Simulation summary

Q: What does rev-vdW-DF2 give for atomic O on CO-precovered Rh(111) (6.0 CO/nm²) (slab area 1.01 × 10⁻¹⁴ cm² per cell)?
A: The shortest adsorbate-to-substrate O–Rh bond distance is 1.96 Å.